Relaxed structures from a DFT study of Pb on Zn's site in ZnSe (F-43m)

They can include metastable forms, forms that only their symmetry keeps from distorting, and reference structures, such as a clean host or a free molecule. Many lattices were held, and may come from another functional. Learned potentials proposed many of the starting structures, and made any amorphous part.

A supercell with the defect (1 Pb, 108 Se and 107 Zn atoms), relaxed in r2SCAN:
216
Lattice="0 16.9995 0 -16.9995 0 0 0 0 16.9995" pbc="T T T"
Zn -11.33 0 0
Zn -5.67 0 -0.001
Zn -8.5 2.833 0
Zn -14.092 2.908 0.001
Zn -2.912 2.911 0.003
Zn -5.701 5.701 0.007
Zn 0 5.67 0
Zn -14.166 8.499 0
Zn -8.499 8.501 0
Zn -2.833 8.5 0
Zn -11.299 11.299 0.007
Zn 0 11.329 0
Zn -14.091 14.089 0.001
Zn -8.5 14.166 0
Se -9.917 1.417 1.417
Se -4.254 1.421 1.419
Se -12.691 4.308 1.427
Se -7.088 4.254 1.42
Se -1.42 4.253 1.42
Se -15.582 7.083 1.417
Se -9.901 7.098 1.426
Se -4.253 7.089 1.42
Se -12.746 9.911 1.42
Se -7.096 9.904 1.426
Se -1.417 9.917 1.417
Se -15.579 12.747 1.42
Se -9.911 12.746 1.42
Se -4.303 12.696 1.427
Se -12.748 15.58 1.419
Se -7.083 15.583 1.417
Se -1.637 15.364 1.635
Se -15.349 1.652 1.657
Zn -8.5 0 2.833
Zn -11.322 2.842 2.842
Zn -5.673 2.838 2.839
Zn -14.157 5.677 2.842
Zn -8.498 5.67 2.84
Zn -2.838 5.672 2.838
Zn -11.329 8.501 2.84
Zn -5.67 8.499 2.84
Zn 0 8.499 2.833
Zn -14.161 11.327 2.838
Zn -8.501 11.33 2.84
Zn -2.841 11.323 2.841
Zn -11.328 14.161 2.838
Zn -5.677 14.159 2.841
Zn -14.089 -0.002 2.91
Zn -2.906 0.003 2.904
Zn -0.004 2.911 2.912
Zn 0.001 14.095 2.904
Se -12.691 1.428 4.308
Se -7.088 1.42 4.253
Se -1.42 1.42 4.253
Se -15.571 4.309 4.308
Se -9.909 4.258 4.258
Se -4.251 4.251 4.25
Se -12.741 7.09 4.258
Se -7.083 7.084 4.254
Se -1.42 7.089 4.253
Se -15.58 9.911 4.253
Se -9.916 9.917 4.254
Se -4.256 9.911 4.257
Se -12.749 12.749 4.251
Se -7.088 12.743 4.256
Se -1.427 12.696 4.303
Se -15.579 15.58 4.252
Se -9.911 15.58 4.253
Se -4.303 15.573 4.303
Zn -5.698 0.006 5.698
Zn 0 0.001 5.67
Zn -14.158 2.842 5.677
Zn -8.498 2.84 5.67
Zn -2.838 2.838 5.672
Zn -11.33 5.669 5.669
Zn -5.666 5.666 5.666
Zn -0.007 5.701 5.701
Zn -14.16 8.501 5.67
Zn -8.5 8.5 5.67
Zn -2.84 8.499 5.67
Zn -16.993 11.302 5.698
Zn -11.333 11.334 5.666
Zn -5.669 11.331 5.669
Zn -14.161 14.161 5.672
Zn -8.501 14.16 5.67
Zn -2.841 14.158 5.677
Zn -11.298 16.993 5.701
Se -15.582 1.418 7.083
Se -9.901 1.426 7.098
Se -4.253 1.42 7.088
Se -12.742 4.258 7.09
Se -7.083 4.255 7.083
Se -1.42 4.254 7.088
Se -15.573 7.098 7.098
Se -9.914 7.085 7.085
Se -4.254 7.084 7.083
Se -12.744 9.917 7.083
Se -7.085 9.915 7.085
Se -1.425 9.903 7.096
Se -15.579 12.746 7.088
Se -9.916 12.745 7.082
Se -4.257 12.743 7.088
Se -12.746 15.58 7.088
Se -7.096 15.574 7.096
Se -1.417 15.583 7.083
Zn -14.166 0 8.5
Zn -8.499 0 8.499
Zn -2.833 0 8.5
Zn -11.33 2.84 8.502
Zn -5.67 2.84 8.499
Zn 0 2.833 8.5
Zn -14.16 5.67 8.502
Zn -8.5 5.67 8.5
Zn -2.84 5.67 8.498
Zn -11.329 8.5 8.5
Zn -5.67 8.5 8.5
Zn 0 8.5 8.499
Zn -14.16 11.33 8.498
Zn -8.5 11.329 8.5
Zn -2.839 11.33 8.501
Zn -11.329 14.16 8.498
Zn -5.67 14.16 8.501
Zn 0 14.167 8.5
Se -12.747 1.42 9.912
Se -7.098 1.426 9.902
Se -1.417 1.417 9.917
Se -15.579 4.253 9.912
Se -9.917 4.255 9.917
Se -4.257 4.258 9.909
Se -12.745 7.083 9.917
Se -7.085 7.086 9.914
Se -1.426 7.098 9.901
Se -15.573 9.901 9.901
Se -9.914 9.915 9.914
Se -4.254 9.917 9.916
Se -12.741 12.742 9.91
Se -7.083 12.745 9.916
Se -1.42 12.746 9.911
Se -15.582 15.582 9.917
Se -9.901 15.574 9.901
Se -4.253 15.58 9.911
Zn -11.299 0.007 11.299
Zn -0.001 -0.001 11.33
Zn -14.163 2.837 11.33
Zn -8.502 2.84 11.33
Zn -2.842 2.842 11.322
Zn -16.992 5.7 11.299
Zn -11.334 5.666 11.334
Zn -5.669 5.669 11.33
Zn -14.16 8.498 11.33
Zn -8.5 8.5 11.329
Zn -2.84 8.501 11.329
Zn -11.33 11.33 11.331
Zn -5.666 11.334 11.333
Zn -0.007 11.299 11.299
Zn -14.157 14.158 11.322
Zn -8.498 14.16 11.329
Zn -2.839 14.161 11.327
Zn -5.701 16.993 11.299
Se -15.581 1.419 12.749
Se -9.912 1.42 12.747
Se -4.308 1.428 12.691
Se -12.749 4.25 12.749
Se -7.09 4.258 12.742
Se -1.428 4.308 12.692
Se -15.579 7.088 12.746
Se -9.917 7.083 12.745
Se -4.258 7.09 12.741
Se -12.741 9.91 12.742
Se -7.083 9.917 12.744
Se -1.42 9.911 12.746
Se -15.571 12.691 12.691
Se -9.909 12.742 12.742
Se -4.251 12.749 12.749
Se -12.692 15.572 12.692
Se -7.088 15.58 12.746
Se -1.42 15.579 12.747
Zn -0.002 2.907 14.094
Zn -0.004 14.087 14.088
Zn -14.093 16.998 14.092
Zn -2.91 16.997 14.09
Zn -8.5 0 14.166
Zn -11.33 2.837 14.163
Zn -5.678 2.842 14.157
Zn -14.162 5.671 14.162
Zn -8.502 5.67 14.16
Zn -2.842 5.678 14.157
Zn -11.33 8.498 14.16
Zn -5.67 8.501 14.16
Zn 0 8.5 14.166
Zn -14.157 11.322 14.158
Zn -8.498 11.329 14.16
Zn -2.839 11.327 14.161
Zn -11.322 14.158 14.157
Zn -5.673 14.161 14.161
Se -15.352 15.343 15.349
Se -1.655 1.648 15.353
Se -12.749 1.419 15.581
Se -7.083 1.418 15.582
Se -15.581 4.251 15.58
Se -9.912 4.253 15.579
Se -4.308 4.309 15.571
Se -12.746 7.088 15.579
Se -7.098 7.098 15.573
Se -1.417 7.083 15.582
Se -15.582 9.917 15.582
Se -9.901 9.901 15.573
Se -4.253 9.911 15.58
Se -12.691 12.692 15.572
Se -7.088 12.746 15.58
Se -1.42 12.746 15.579
Se -9.917 15.583 15.582
Se -4.253 15.579 15.579
Pb -16.986 0.011 16.991
Zn -11.299 5.701 16.993
Zn -5.698 11.302 16.993
Zn -2.905 14.094 16.997
